First-principles data

optB88-vdW run on Mo2WS5Se (space group P3m1), vanadium substitutional on W, 1 in 4 finished: calculated energy gap between occupied and unoccupied states = 0.000 eV
DFT (PBEsol) run on (110) CoCu2Ti surface (space group P4mm), 8.6 Å film finished: surface energy = 1.7 J m⁻²
DFT (PBE) run on ordered In0.375Ga0.5Al0.125N (space group Pm) finished: unit-cell edge length a = 5.802 Å, unit-cell edge length b = 3.329 Å, c = 10.85 Å, lattice parameter β (conventional cell) = 90.52 deg
DFT (PBE) run on (11-20) A7 Sb surface, 4.4 Å film finished: density of electronic states g(E) within roughly 0.2 eV on either side of the Fermi level = 0.305 states/eV per atom
MACE-MPA-0 (machine-learned potential) run on Ti2HfCN2 (space group P-3m1) finished: isotropic shear modulus μ (Hill approximation) = 177.2 GPa, Hill-averaged Young's modulus = 433.3 GPa, single-crystal elastic constant C11 = 503.9 GPa, single-crystal elastic constant C12 = 138.4 GPa, single-crystal elastic constant C13 = 153.7 GPa, single-crystal elastic constant C33 = 446.6 GPa
optB88-vdW run on B20 RhSi (space group P213), neutral Rh vacancy, 32-atom cell, Si-rich (remark: doubtful: it includes the strain energy of another functional's geometry) finished: E_form = 0.2 eV
DFT-LDA run on GaAlPSb (space group P3m1), (11-20) surface, 6.1 Å film finished: electron affinity = 4.9 eV
MACE-MPA-0 (machine-learned potential) run on Mg4Zn3O7 (space group R-3m) finished: single-crystal elastic constant C44 = 69.41 GPa, Poisson's ratio from the Hill-averaged bulk and shear moduli = 0.279